We ran r²SCAN on an O atom (bonded to 1 Ga and 2 Zn; 2.74 Å from the defect) at an O vacancy holding two H (charge +2; as one H on metal and a hydroxyl; the missing O was bonded to 2 Ga and 1 Zn; nearest metals Ga at 1.8 Å, Ga at 1.9 Å, Zn at 2.5 Å, Zn at 3.9 Å and Ga at 3.9 Å) in InGaZnO4 with an amorphous structure (remark: such values missed their lab check; a learned potential made the glass) and found that its ¹⁷O quadrupole coupling constant (C_Q) is 5.98 MHz and its EFG asymmetry parameter η is 0.31.